[rev-vdW-DF2] monoclinic TiMoS4 (space group Cm): volume = 18.2 Å³ per atom
[r²SCAN] CaZn2AsSb (space group P3m1), (11-20) surface, 8.5 Å film (remark: doubtful: it includes the strain energy of another functional's geometry): surface energy = 0.57 J/m²
[LDA] tetragonal TiRuNiAl (space group P4mm), (110)-oriented surface, 4.3 Å film: density of states within about 0.2 eV of the Fermi level = 0.748 states/eV per atom
[HSE06] Ge2BiSbTe5 (space group Cm), (010) surface, 12.3 Å film (remark: doubtful: differences from other cells or methods may come from unequal k-meshes, smearings or other settings): electron affinity = 3.91 eV
[LDA] hexagonal ZrSiC2 (space group P63mc), (10-10)-oriented surface, 14.2 Å film (remark: doubtful: it includes the strain energy of another functional's geometry): surface energy = 1.25 J/m²
[PBE+D3(BJ)] TiSn2S4Se2 (space group P-3m1), neutral S vacancy (next to 3 Sn), 36-atom cell: calculated gap between filled and empty levels = 0.000 eV
[PET-OMat-S+D3(BJ) (machine-learned potential)] trigonal ordered InTe0.5S0.5 (space group P3m1): bulk modulus = 28 GPa
[PBEsol] ZnSiN2 (space group R3m), (11-20) surface, 7.6 Å film: mean distance to the nearest neighbour = 1.761 Å, distance between the film's outermost nuclei = 6.836 Å, shortest distance between two atoms = 1.639 Å
[PBE] tetragonal GeO2 (space group I41/amd), neutral point defect v_Ge, 30-atom cell: net spin moment of the cell = 4 μB, largest spin moment on one atom = 0.397 μB
[PBE] triclinic Ge5Si9 (space group P1), neutral point defect v_Ge (site 1 of 5), 28-atom cell: mean outward shift of the defect site's first shell of neighbours = -0.385 Å, largest shift of a host atom = 1.052 Å
[PBEsol] triclinic ordered Si0.5Ge0.5O2 (space group P1), neutral point defect v_Si (site 2 of 2), 24-atom cell (remark: doubtful): largest spin moment on one atom = 0.609 μB
[PET-OMat-S (machine-learned potential)] triclinic Li9Al4 (space group P-1), point defect Zn_Al (site 2 of 2), 1 in 8: substitution energy = 0.05 eV
[PBE+D3(BJ)] hexagonal ZrCl3 (space group P63/mcm), point defect W_Zr, 1 in 6: substitution energy = 4.91 eV
[WC] In (space group I-43d): density of states within about 0.2 eV of the Fermi level = 0.523 states/eV per atom
[HSE06@PBE] LiInW2O8 (space group P2): calculated band gap = 4.65 eV
[r²SCAN] MgCdZnO3 (space group Cm): mean electron effective mass = 0.23 electron masses
[MEAM (force field)] monoclinic Ni2Cu3 (space group C2/m): lowest optical phonon at the zone centre (negative if imaginary) = 178.3 cm⁻¹
[PBE] AlAs, slab model of the (110) surface, about 14 Å thick, with Sb for the outermost As: calculated smallest direct gap = 0.968 eV
[PET-OMat-S (machine-learned potential)] orthorhombic Bi2Se2S (space group Pnma): volume = 29.6 Å³ per atom
[CHGNet 0.3.0 (machine-learned potential)] orthorhombic Fe3CoB2 (space group Fmm2): volume = 8.9 Å³ per atom
[PBEsol] hexagonal Co3Ge2 (space group P-6m2), (11-20)-oriented surface, 7.7 Å film: net magnetic moment = 0.47 μB per atom
[r²SCAN] hexagonal InGa2N3 (space group P63mc), point defect Al_Ga (site 2 of 2), 1 in 12: lattice constant a = 3.297 Å, lattice constant c = 16.23 Å, mean distance from the doped site to its 4 nearest neighbours = 1.930 Å, change in volume per atom = -0.464 %
[PBEsol] defect chalcopyrite CdGa2Se4 (space group I-4): formation energy = -0.59 eV per atom
[PBEsol] tetragonal ordered Mg0.2Hg0.8S (space group I-4m2): formation energy = -0.42 eV per atom